Simulation summary

Within HSE06-D3(BJ)//r²SCAN+rVV10, the reaction Ni* + 2 Cl* + 2 HI(g) → NiI2(g) + 2 HCl(g) at the added Ni atom (originally bonded to 4 Cl) on NiCl₂(101̄4) with an extra NiCl₂ formula unit (lateral cell area of 1.44 nm²) (remark: r2SCAN+rVV10 missed its lab check on which materials etch; a lower magnetic state may exist) is found to have an overall ΔE per removed atom of 0.99 eV.